Computed values

* magnesia (MgO), silver on the magnesium site (Ag_Mg), charge 0, spin 1/2, about D4h symmetry, nucleus: Mg with 6 O at 2.08 to 2.10 Å, 4.22 Å from the atom with the most spin, mean of 2 alike: PBEsol on HSE06 geometries ²⁵Mg NQCC 0.77 MHz, net spin within the atom's Voronoi cell 0.009 electrons
* 4H-silicon carbide [P6₃mc], beryllium on the silicon site adjacent to magnesium on the silicon site (Be_Si–Mg_Si), 4H polytype, charge 0, spin 1, on the hexagonal site of Si and the hexagonal site of Si, about C1 symmetry, nucleus: Mg with 4 C at 2.13 to 2.16 Å, part of the defect, 2.13 Å from the atom with the most spin: DD-PBE0 on HSE06 geometries (remark: may be spin-contaminated) ²⁵Mg NQCC -3.71 MHz, net spin within the atom's Voronoi cell 0.116 electrons
* HZO (HfZrO₄) [Pc], fluorine on the oxygen site adjacent to magnesium on the hafnium site (F_O–Mg_Hf), polar orthorhombic phase, Hf and Zr in alternate (001) planes, charge 0, spin 1/2, on the O site with 1 Hf and 2 Zr at a mean 2.11 Å, about C1 symmetry, nucleus: Mg with 6 O at 2.09 to 2.34 Å and 1 F at 2.28 Å, part of the defect, 2.1 Å from the atom with the most spin: PBEsol on HSE06 geometries (remark: this charge is never the stable one) ²⁵Mg NQCC 8.52 MHz, net spin within the atom's Voronoi cell -0.004 electrons
* monoclinic zirconium dioxide, hafnium on the zirconium site adjacent to magnesium on the zirconium site (Hf_Zr–Mg_Zr), charge -1, spin 1/2, about C1 symmetry, nucleus: Mg with 6 O at 2.02 to 2.24 Å, part of the defect, 2.18 Å from the atom with the most spin: r²SCAN on HSE06 geometries (remark: this charge is never the stable one) ²⁵Mg NQCC 4.73 MHz, net spin within the atom's Voronoi cell -0.004 electrons
* monoclinic hafnia, magnesium on the hafnium site adjacent to tungsten on the hafnium site (Mg_Hf–W_Hf), charge -2, spin 1, about C1 symmetry, nucleus: Mg with 6 O at 2.03 to 2.25 Å, part of the defect, 3.16 Å from the atom with the most spin: PBEsol on HSE06 geometries ²⁵Mg NQCC 3.57 MHz, net spin within the atom's Voronoi cell 0.002 electrons
* monoclinic gallium(III) oxide, magnesium on the gallium site adjacent to magnesium on the gallium site (Mg_Ga–Mg_Ga), charge 0, spin 1, on the Ga site with 4 O at a mean 1.84 Å and the Ga site with 6 O at a mean 2.00 Å, about C1 symmetry, nucleus: Mg with 4 O at 1.87 to 1.99 Å, part of the defect, 1.97 Å from the atom with the most spin: DD-PBE0 on HSE06 geometries ²⁵Mg NQCC -17.0 MHz, net spin within the atom's Voronoi cell -0.007 electrons
* gallium(III) phosphide (GaP), cadmium on the gallium site adjacent to magnesium on the gallium site (Cd_Ga–Mg_Ga), charge -1, spin 1/2, about Cs symmetry, nucleus: Mg with 4 P at 2.45 to 2.49 Å, part of the defect, 2.49 Å from the atom with the most spin: r²SCAN on HSE06 geometries ²⁵Mg NQCC 5.02 MHz, net spin within the atom's Voronoi cell 0.025 electrons
* bixbyite indium(III) oxide, magnesium on the indium site adjacent to tin on the indium site (Mg_In–Sn_In), charge +1, spin 1/2, on the In site with 6 O at a mean 2.18 Å and the In site with 6 O at a mean 2.19 Å, about C1 symmetry, nucleus: Mg with 6 O at 2.09 to 2.24 Å, part of the defect, 2.09 Å from the atom with the most spin: hybrid DFT (HSE06) ²⁵Mg NQCC 5.31 MHz, EFG asymmetry parameter η 0.72, net spin within the atom's Voronoi cell -0.008 electrons, s-orbital spin population in the atom's PAW sphere -0.002 electrons, PAW-sphere p spin population of the atom -0.002 electrons, integrated d spin density inside the atomic PAW sphere -0.001 electrons
* α-aluminum oxide, gallium on the aluminum site adjacent to magnesium on the aluminum site (Ga_Al–Mg_Al), charge +1, spin 1, about C1 symmetry, nucleus: Mg with 6 O at 1.94 to 2.34 Å, part of the defect, 2.34 Å from the atom with the most spin: r²SCAN on HSE06 geometries ²⁵Mg NQCC 10.8 MHz, net spin within the atom's Voronoi cell 0.004 electrons
* aluminum nitride (AlN), carbon on the nitrogen site adjacent to magnesium on the aluminum site (C_N–Mg_Al), charge -1, spin 1/2, about C3v symmetry, nucleus: Mg with 3 N at 2.01 to 2.02 Å and 1 C at 2.16 Å, part of the defect, 2.16 Å from the atom with the most spin: DD-PBE0 on HSE06 geometries ²⁵Mg NQCC 14.0 MHz, net spin within the atom's Voronoi cell 0.082 electrons
* rutile TiO2 [P42/mnm], Mg on Ti's site next to a vacancy of O, charge -1, spin 1/2, about C1 symmetry, nucleus: Mg with 5 O at 1.95 to 2.04 Å, part of the defect, 3.38 Å from the atom with the most spin: DD-PBE0 on HSE06 geometries ²⁵Mg NQCC 11.4 MHz, net spin within the atom's Voronoi cell 0.000 electrons